RPBE on rescaled r2SCAN geometries predicts that a free-standing 0.96 nm diameter [100] nanowire of IrAl in Pm-3m (16 atoms per repeat, as Al8Ir8) (remark: this method missed its lab check on elements' work functions) has an electron work function of 4.44 eV.

RPBE//r2SCAN+rVV10 gives F-covered Cu(110) at a coverage of 11.2 F atoms/nm², starting from the clean surface (surface unit cell of 0.72 nm²) (remark: a rebuilt layer, which a real surface needn't reach; r2SCAN+rVV10 missed its lab check on level shifts) a φ of 5.60 eV and a work function shift with respect to the unmodified surface of 1.30 eV.

rev-vdW-DF2 predicts that one K atom on free-standing monolayer 1H-TaS2 with one S vacancy in the upper face (where it lands from above, in a periodic sheet of 47 atoms) has an E_vac − EF on the atom's side of 4.84 eV.

r2SCAN+rVV10 predicts that a lone V atom on free-standing graphene with a divacancy edge-decorated by one H per rim atom (4 rim atoms) (adatom at its adsorption site, supercell with 74 sheet atoms) has an E_vac − EF on the atom's side of 4.15 eV.

rev-vdW-DF2 gives a layer of atomic hydrogen adsorbed on the nitrogen-terminated (101̄1) face of ε-TaN (1.12 nm² surface supercell) (remark: lies above a mixture of thinner and denser layers in rev-vdW-DF2) a Φ(θ = 10.7 nm⁻²) of 3.94 eV and an adsorbate Bader charge, averaged over the adlayer, at 10.7 adsorbates/nm² of -0.26 e.

r2SCAN+rVV10 predicts that a single Au atom on freestanding graphene with a double vacancy (adatom at its adsorption site, supercell with 70 sheet atoms) has an E_vac − EF on the atom's side of 4.76 eV.

rev-vdW-DF2 predicts that adsorbed NH₂ on the Al/Sc-terminated (111) surface of Al₃Sc (1.16 nm² surface supercell) has a Φ(θ = 11.2 nm⁻²) of 2.39 eV, an adsorbate Bader charge, averaged over the adlayer, at 11.2 adsorbates/nm² of -0.83 e, a Φ(θ = 12.1 nm⁻²) of 2.41 eV and an adsorbate Bader charge, averaged over the adlayer, at 12.1 adsorbates/nm² of -0.82 e.

rev-vdW-DF2 predicts that an adlayer of N(CH3)2 on Si-terminated C54-TiSi2(111) (1.36 nm² cell) has a Φ(θ = 3.7 nm⁻²) of 3.29 eV, an adsorbate Bader charge, averaged over the adlayer, at 3.7 adsorbates/nm² of -0.77 e, a Φ(θ = 5.1 nm⁻²) of 3.27 eV and an adsorbate Bader charge, averaged over the adlayer, at 5.1 adsorbates/nm² of -0.76 e.

RPBE//r2SCAN+rVV10 gives F adsorbed at 23.8 nm⁻² on Ru(0001) bearing a 0.25 ML (2×2) adlayer of hcp-site O (surface unit cell of 1.01 nm²) (remark: a rebuilt layer, which a real surface needn't reach; r2SCAN+rVV10 missed its lab check on level shifts) a φ of 7.26 eV and a work function shift with respect to the unmodified surface of 2.26 eV.

PBEsol on rescaled r2SCAN geometries predicts that a suspended 0.48 nm diameter [100]-oriented nanowire of Mo₃Si (trimolybdenum silicide) in #223 (6 atoms/cell, cell formula Mo₄Si₂) (remark: this method missed its lab check on elements' work functions; counted from a Fermi level inside its gap) has an electron work function of 4.41 eV.

PBEsol on rescaled r2SCAN geometries gives a suspended 1.04 nm diameter [110]-oriented nanowire of Mo (molybdenum) in #229 (24-atom repeat unit) (remark: this method missed its lab check on elements' work functions) an electron work function of 4.19 eV.

PBEsol on rescaled r2SCAN geometries predicts that a suspended 1.28 nm diameter [110]-oriented nanowire of W (tungsten) in #229 (36-atom repeat unit) (remark: this method missed its lab check on elements' work functions) has an electron work function of 4.28 eV.

rev-vdW-DF2 predicts that a layer of surface-bound Zr atoms on (021)-oriented ZrSi₂ with silicon termination (unit cell with c < a < b) (0.92 nm² surface supercell) has a Φ(θ = 1.1 nm⁻²) of 4.15 eV, an adsorbate Bader charge, averaged over the adlayer, at 1.1 adsorbates/nm² of 1.01 e, a Φ(θ = 9.8 nm⁻²) of 3.91 eV and an adsorbate Bader charge, averaged over the adlayer, at 9.8 adsorbates/nm² of 0.57 e.

r2SCAN+rVV10 gives one Ni atom on substrate-free graphene with a hexagonal six-atom vacancy whose 6 undercoordinated edge atoms are exchanged for O (adatom at its adsorption site, supercell with 66 sheet atoms) an E_vac − EF on the atom's side of 3.71 eV.

rev-vdW-DF2 predicts that an adsorbate layer of N(CH₃)₂ on CoSi₂(111) with Si termination (1.12 nm² surface supercell) (remark: the surface itself rearranges; at best metastable in rev-vdW-DF2; a forced packing, past saturation) has a Φ(θ = 7.2 nm⁻²) of 3.16 eV and an adsorbate Bader charge, averaged over the adlayer, at 7.2 adsorbates/nm² of -0.72 e.

rev-vdW-DF2 predicts that acetylacetonate adsorbates on iridium (111) (1.03 nm² cell, acac: acetylacetonate) (remark: at best metastable in rev-vdW-DF2; a forced packing, past saturation) has a Φ(θ = 4.8 nm⁻²) of 4.04 eV and an adsorbate Bader charge, averaged over the adlayer, at 4.8 adsorbates/nm² of -0.53 e.

RPBE on rescaled r2SCAN geometries gives a suspended 1.33 nm diameter [110]-oriented nanowire of Au (gold) in #225 (23-atom repeat unit) (remark: this method missed its lab check on elements' work functions) an electron work function of 4.98 eV.

rev-vdW-DF2 gives an adlayer of iPr-dad on Si-terminated NiSi2(111) (1.54 nm² cell, iPr-dad: 1,4-diisopropyl-1,4-diazabutadiene) (remark: the surface itself rearranges; a forced packing, past saturation) a Φ(θ = 2.6 nm⁻²) of 3.43 eV, an adsorbate Bader charge, averaged over the adlayer, at 2.6 adsorbates/nm² of -1.33 e, a Φ(θ = 3.3 nm⁻²) of 2.75 eV and an adsorbate Bader charge, averaged over the adlayer, at 3.3 adsorbates/nm² of -1.24 e.

PBEsol on rescaled r2SCAN geometries predicts that a freestanding 0.52-nm-thick (100)-oriented thin film of TaAs (tantalum arsenide) in #109 (3-layer slab) (remark: this method missed its lab check on elements' work functions) has an electron work function of 4.71 eV.

rev-vdW-DF2 gives an adlayer of CO on Si-terminated tetragonal WSi2(112) (1.24 nm² cell) (remark: at best metastable in rev-vdW-DF2; a forced packing, past saturation) a Φ(θ = 12.9 nm⁻²) of 5.98 eV and an adsorbate Bader charge, averaged over the adlayer, at 12.9 adsorbates/nm² of -0.70 e.

rev-vdW-DF2 gives CH₂CHCH₂ adlayer on Si-terminated MnP-type RhSi(011) (b < a < c) (1.58 nm² surface supercell) (remark: a forced packing, past saturation) a Φ(θ = 8.2 nm⁻²) of 4.19 eV and an adsorbate Bader charge, averaged over the adlayer, at 8.2 adsorbates/nm² of -0.48 e.

RPBE on rescaled r2SCAN geometries predicts that a free-standing 1.19 nm thick (001) film of PtSi in Pnma (16 atomic layers, both faces Si-terminated and cut 0.66 Å above the next Pt layer) (remark: this method missed its lab check on elements' work functions) has an electron work function of 4.64 eV.

r2SCAN+rVV10 predicts that pseudomorphic V/fcc-Co(111) (3 monolayers) has an E_vac − EF of 5.64 eV, a min. distance, first deposited layer to substrate cobalt atoms of 2.59 Å, an average Bader charge of the first-layer atoms of 0.24 e, an absolute Hirshfeld spin moment per atom of the top layer of 0.03 μ_B and a top-layer d-band center, εd − EF of 0.73 eV.

rev-vdW-DF2 gives γ-TiAl(110) (Al termination) with a CN adlayer (1.37 nm² surface supercell) a Φ(θ = 0.7 nm⁻²) of 4.21 eV, an adsorbate Bader charge, averaged over the adlayer, at 0.7 adsorbates/nm² of -2.08 e, a Φ(θ = 2.9 nm⁻²) of 4.11 eV and an adsorbate Bader charge, averaged over the adlayer, at 2.9 adsorbates/nm² of -2.41 e.

r2SCAN+rVV10 gives a coherent epitaxial Os film on Rh(110) (3 monolayers) (remark: the slab's magnetism may be an artefact) an E_vac − EF of 4.72 eV, a min. distance, first deposited layer to substrate rhodium atoms of 2.67 Å, an average Bader charge of the first-layer atoms of 0.11 e, an absolute Hirshfeld spin moment per atom of the top layer of 0.00 μ_B and a top-layer d-band center, εd − EF of -1.77 eV.

rev-vdW-DF2 predicts that adsorbed CH on the Si/Ti-terminated (0001) surface of Ti₅Si₃ (1.44 nm² surface supercell) (remark: the surface itself rearranges) has a Φ(θ = 9.0 nm⁻²) of 3.77 eV and an adsorbate Bader charge, averaged over the adlayer, at 9.0 adsorbates/nm² of -1.56 e.

r2SCAN+rVV10 gives RuO₂(110), initially unterminated, after 0.9 O/nm² were exchanged for 2 Cl each (surface unit cell of 1.18 nm²) a φ of 6.10 eV and a work function shift with respect to the unmodified surface of 0.42 eV.

rev-vdW-DF2 gives an adlayer of atomic H on Al/Ru-terminated RuAl(110) (1.01 nm² cell) a Φ(θ = 23.7 nm⁻²) of 4.80 eV and an adsorbate Bader charge, averaged over the adlayer, at 23.7 adsorbates/nm² of -0.19 e.

rev-vdW-DF2 gives an adsorbate layer of CN on Al₃Ta(110) with Al termination (1.4 nm² surface supercell) (remark: the surface itself rearranges; at best metastable in rev-vdW-DF2; may be far too high, as forms that rebuild the surface were set aside) a Φ(θ = 9.3 nm⁻²) of 5.54 eV.

RPBE on rescaled r2SCAN geometries gives a freestanding 0.99-nm-thick (110)-oriented thin film of CuAl₂ (copper dialuminide) in #140 (9-layer slab, Al-terminated on both sides, outermost Al–Al interlayer spacing 1.35 Å before relaxation, ordered H adlayer on the top surface at 4.9 atoms/nm²) (remark: this method missed its lab check on elements' work functions) an average work function of the top and bottom surfaces of 4.24 eV.

rev-vdW-DF2 gives adsorbed CO on the N/Ti-terminated (100) surface of TiN (1.07 nm² surface supercell) (remark: at best metastable in rev-vdW-DF2; a forced packing, past saturation) a Φ(θ = 15.8 nm⁻²) of 6.11 eV and an adsorbate Bader charge, averaged over the adlayer, at 15.8 adsorbates/nm² of -0.14 e.

rev-vdW-DF2 predicts that an adlayer of N(CH3)2 on Mo/N-terminated β-Mo2N(001) (1.08 nm² cell) has a Φ(θ = 6.5 nm⁻²) of 3.05 eV and an adsorbate Bader charge, averaged over the adlayer, at 6.5 adsorbates/nm² of -0.47 e.